DFT results

Q: What does DFT-PBEsol give for Cd₂Hg₃S₅ [R3m] (-1.2% strain applied along the [11̄00] axis)?
A: The volume is 25.2 Å³/atom.

Q: What does DFT-r2SCAN give for SrPdNiSi5 [Imm2]?
A: The density of states within about 0.2 eV of the Fermi level is 0.281 states/eV per atom.

Task: estimate the MACE-MPA-0 (machine-learned potential) result for Ta₃Nb₄C₂N₅ [R3m] (remark: without LO-TO splitting).
Answer: highest zone-center phonon frequency 569 cm-1

Q: What does PET-OMat-S (machine-learned potential) give for Pt4Ru5 [I4/mmm] (remark: without LO-TO splitting)?
A: The highest zone-center phonon frequency is 219 cm-1.